Within HSE06 ΔSCF on r2SCAN geometries, an O atom (neighbours Ga at 1.94 Å (which has 5 O), Zn at 2.00 Å (4 O), Zn at 2.00 Å (4 O), Ga at 2.05 Å (4 O); 2.39 Å from the defect) at interstitial H (charge -1; as H on metal; nearest metals Ga at 1.7 Å, Zn at 1.9 Å, Ga at 2.4 Å, Ga at 2.6 Å and Ga at 3.2 Å) in amorphous InGaZnO4 (cooled at 3 K/ps) (remark: not checked against measurements; a learned potential made the glass; usually not the lowest form at this charge; without the cell's charged background, about 0.2 eV higher per unit of positive charge) is found to have an O 1s XPS binding energy shift vs. the mean over O atoms in the defect-free film of -0.29 eV.
the gas-phase reaction W(iBu)F5 → WF5 + iBu was studied in a collision-limit estimate on r2SCAN-D4//PBE0-D3(BJ) (remark: not checked against measurements), where its log10(k∞,max/s⁻¹) at 200 °C equals -1.5, its log10(k∞,max/s⁻¹) at 300 °C equals 2.4 and its log10(k∞,max/s⁻¹) at 400 °C equals 5.1.
The reaction Hf(MeCp)2Me(OMe) → Hf(MeCp)2(OMe)* + Me* (Hf(MeCp)2Me(OMe) = methoxo(methyl)bis(methylcyclopentadienyl)hafnium) on a-HfO2 with an OH site density of 6.7 sites/nm² (surface cell area 1.19 nm²) was studied in r2SCAN+rVV10 (remark: one patch of a glass that a learned potential made; other bonds change too), where its d(Hf–O) of the new bond in the product equals 2.12 Å and its d(C–Hf) of the new bond in the product equals 2.32 Å.
A C atom (in a molecule with no bond to the surface; bonded to H and 2 O) of intact adsorbed HCOOH on SiO2 (amorphous, 4.1 surface OH per nm²) (θ = 0.69 nm⁻²) was studied in r2SCAN on r2SCAN+rVV10 geometries (remark: one small patch, and a learned potential made the glass; the surface is metastable, as it has a lower form; less sure, as electrons probably drifted into a level that the hole pulls down), where its Bader charge on core-ionised C, counting the hole's positive charge equals 0.56 e and its number of electrons gained by the adsorbate on core-hole formation from Bader analysis, which overestimates the charge transfer equals 0.15.
The recoil ejection of Si(CH3) from the surface of Si(111), with one CH3 on each top Si atom (8.971 eV center-of-mass recoil of Si(CH3) along the outward normal, with its Si atom 2.30 Å below the highest atom and 3 Si-Si bonds to the substrate, cell area 1.15 nm², T = 0 K, one trajectory) was studied in r2SCAN molecular dynamics, where its force pulling the Si(CH3) fragment back toward the surface at 120.76 fs equals 0.11 eV/Å and its force pulling the Si(CH3) fragment back toward the surface at 152.26 fs equals 0.03 eV/Å.
Within ωB97M-V//ωB97X-D3(BJ), the reaction of Ga(CH3)3 with Si2H6 to form Ga(SiH3)(CH3)2 and SiH3CH3 in the gas phase (remark: not checked against measurements) is found to have an enthalpy of the singlet transition state relative to the separated reactants at 298 K of 135.9 kJ mol⁻¹.
Ru(C2H5)Cp adsorbed on Ru(10-11) was studied in optB88-vdW//rev-vdW-DF2 (remark: the same calculation in rev-vdW-DF2 missed its lab check), where its ΔEf (vs. Ru(s), CH4(g), H2(g)) equals 5.34 eV.
Cobalt at an interstitial site in α-Al2O3 (total magnetic moment 3 μB for q = +2 and 2 μB for q = +1) was studied in DD-r2SCAN (remark: such values missed their lab check), where its emission linewidth at 0 K for electron capture by the +2 charge state equals 0.79 eV and its emission linewidth at 0 K for hole capture by the +1 charge state equals 0.80 eV.
the reaction Mo((CH3)3CN)2(N(CH3)2)2* → Mo((CH3)3CN)(N(CH3)2)2* + (CH3)3CN* on Mo(110) precovered with 9.1 H per nm² (supercell area of 1.75 nm²) was studied in r2SCAN+rVV10//rev-vdW-DF2 (remark: the same calculation in rev-vdW-DF2 missed its lab check on clean surfaces' barriers), where its activation energy (Ea) relative to the adsorbed reactant state equals 0.60 eV, its transition-state level on the energy profile, with the gas-phase reactant as zero equals -4.20 eV and its ΔΔE_TS (covered − clean, each vs. gas phase) equals 0.61 eV.
Within r2SCAN with HSE06 band edges, cobalt at an interstitial site in anatase (TiO2) (dopant-favourable growth limit, μ_Co − μ_Co(elemental) = 0 eV) (remark: a lower state may be missing; not checked against measurements) is found to have an E_f(q = +4, EF = E_VBM) of -8.32 eV, an E_f(q = +3, EF = E_VBM) of -7.21 eV, an E_f(q = +2, EF = E_VBM) of -5.10 eV, an E_f(q = +1, EF = E_VBM) of -2.08 eV and a formation energy ΔEf with the Fermi level at the center of the bandgap of -1.77 eV.
Within RPBE//rev-vdW-DF2, cyclo-CH2CH2CH2CH2CHCH adsorbed on Ir(211) (remark: the same calculation in rev-vdW-DF2 missed its lab check on binding energies) is found to have a harmonic ΔG_ads at 200 °C, 10 Pa of 0.43 eV, a harmonic ΔG_ads at 300 °C, 10 Pa of 0.69 eV and a harmonic ΔG_ads at 400 °C, 10 Pa of 0.96 eV.
Within r2SCAN+rVV10, C-doped polar orthorhombic Hf0.5Zr0.5O2 (Pca2₁) with C on 3.12% of cation sites (stress-free, single Zr16Hf15CO64 special quasirandom structure, collective polarization reversal through the nonpolar tetragonal intermediate) (remark: the tetragonal structure is distorted) is found to have a mean anion–cation relative displacement of 0.546 Å and an average effective charge carried by an anion during switching of -1.97 e.
An O atom (neighbours Zn at 1.96 Å (which has 4 O), In at 2.10 Å (6 O), In at 2.12 Å (5 O), In at 2.30 Å (6 O)) in amorphous In-Ga-Zn oxide (In:Ga:Zn = 2:1:1) (defect-free, quenched sample 4, 1 eV broadening, energy scale calibrated to ZnO's measured peak) was studied in LAK with a full core hole on r2SCAN geometries (remark: not checked against measurements; a learned potential made the glass), where its O K-edge XAS peak cross-section (1st of 2 peaks) equals 0.95 Mb and its O K-edge XAS peak cross-section (peak 2 of 2) equals 0.84 Mb.
Within PBE0-D3(BJ)/SMD//B3LYP-D4 with 12 explicit outer waters, the aqueous speciation reaction [Ge(C4H4O6)(OH)2(H2O)] + H2O = [Ge(C4H4O6)(OH)3(H2O)]^- + H^+ (ligand, in any protonation state: L-tartrate) (remark: the same calculation in ωB97M-V/SMD missed its lab check; the method's mean absolute error on like measurements is 2.2 log units) is found to have a −log₁₀ Ka (T = 25 °C) of 0.8.
copper substituted for one ruthenium atom 4.2 Å beneath the CsCl-type RuSi(110) surface terminated by both ruthenium and silicon was studied in RPBE on rescaled rev-vdW-DF2 geometries (remark: the same calculation in rev-vdW-DF2 missed its lab check on pure metals), where its energy to replace one ruthenium atom with copper using the elemental solids as reservoirs equals 2.17 eV.
Within HSE06 on r2SCAN+rVV10 geometries, a free-standing (101) film of 8 cation layers cut from polar orthorhombic (Pca21) ZrO2 (polar axis c, at -3% biaxial strain, with 1 × (OH⁻ added on the positive face and H⁺ added on the negative face) per 35 Å² cell) (remark: not checked against measurements; sensitive to the arrangement of H; the k-mesh can miss a band edge) is found to have an Eea relative to the bulk conduction-band edge (positively polarised face) of 1.52 eV and a bulk-based EA of the negatively polarized surface of 1.54 eV.